Simulation summary

ZrAsP (P4/nmm) was studied in a learned potential, harmonic, on a structure that the potential relaxed and DFT didn't, where its lowest Γ-point optical phonon frequency from a machine-learned potential (negative if imaginary) equals 65 cm-1, its ω_max(Γ) (MLIP, no LO-TO splitting) equals 338 cm-1, its lowest phonon frequency at cell-doubling wavevectors from a machine-learning potential (negative if imaginary) equals 36 cm-1, its wavenumber of the largest imaginary mode from a machine-learned force field (written as negative, 0 if absent) equals 0 cm-1, its maximum phonon frequency (machine-learning potential) equals 340 cm-1 and its average phonon frequency from a machine-learning interatomic potential equals 206 cm-1.
Within PET-MAD, harmonic, on a structure that the potential relaxed and DFT didn't, PbCl2 (Fm-3m) is found to have a lowest Γ-point optical phonon frequency from a machine-learned potential (negative if imaginary) of 74 cm-1, an ω_max(Γ) (MLIP, no LO-TO splitting) of 178 cm-1, a lowest phonon frequency at cell-doubling wavevectors from a machine-learning potential (negative if imaginary) of 28 cm-1, a wavenumber of the largest imaginary mode from a machine-learned force field (written as negative, 0 if absent) of 0 cm-1, a maximum phonon frequency (machine-learning potential) of 210 cm-1 and an average phonon frequency from a machine-learning interatomic potential of 105 cm-1.
Within PET-MAD, harmonic, on a structure that the potential relaxed and DFT didn't, K₂Cu₁₀S₇ (C2) is found to have a lowest Γ-point optical phonon frequency from a machine-learned potential (negative if imaginary) of 22 cm-1, an ω_max(Γ) (MLIP, no LO-TO splitting) of 337 cm-1, a lowest phonon frequency at cell-doubling wavevectors from a machine-learning potential (negative if imaginary) of -9 cm-1 and a maximum phonon frequency (machine-learning potential) of 348 cm-1.
Ni5Al4As (P4/mmm) was studied in PET-MAD, harmonic (on a structure that the potential relaxed and DFT didn't), where its lowest Γ-point optical phonon frequency from a machine-learned potential (negative if imaginary) equals 51 cm-1, its ω_max(Γ) (MLIP, no LO-TO splitting) equals 371 cm-1, its lowest phonon frequency at cell-doubling wavevectors from a machine-learning potential (negative if imaginary) equals 30 cm-1, its wavenumber of the largest imaginary mode from a machine-learned force field (written as negative, 0 if absent) equals 0 cm-1, its maximum phonon frequency (machine-learning potential) equals 371 cm-1 and its average phonon frequency from a machine-learning interatomic potential equals 203 cm-1.